Simulation summary

| Crystal | Method | Closest atomic contact across the interface [angstrom] | Interfacial dipole [eV] |
|---|---|---|---|
| δ-Ni2Si(101)/tetragonal GeO2(100) | r²SCAN+rVV10 | 1.62 | -0.77 |